{"compound": "O₂Sr", "space_group": "Pa3̄, No. 205", "method": "HSE06 hybrid DFT", "theoretical band gap [eV]": 5.25}
{"compound": "MgS₂Ti", "space_group": "R3̄m, No. 166", "method": "r2SCAN meta-GGA", "energy of formation [eV per atom]": -1.51}
{"compound": "Cl₂Zn", "space_group": "I4₁/amd, No. 141", "method": "HSE06 hybrid DFT", "theoretical least direct gap [eV]": 5.35}
{"compound": "BiS₃Ta", "space_group": "Pma2, No. 28", "method": "r2SCAN+rVV10", "volume [Å³ per atom]": 21.4}
{"compound": "CsTlTi2O5", "space_group": "Cm", "method": "DD-r2SCANH with spin-orbit coupling", "theoretical band gap [eV]": 4.89}
{"compound": "Mn₃Ni₂O₈", "space_group": "P6₃mc, No. 186", "method": "r2SCAN+U", "density [g/cm³]": 5.18, "energy above competing phases [meV/atom]": 54}
{"compound": "F₆NaRb₂Tl", "space_group": "Fm3̄m, No. 225", "method": "r2SCAN+rVV10", "density [g/cm³]": 5.11, "energy above competing phases [meV/atom]": -24, "cohesive energy [eV/atom]": 3.74}
{"compound": "Cs₂NaP₇", "space_group": "Cm, No. 8", "method": "HSEsol", "theoretical band gap [eV]": 2.54}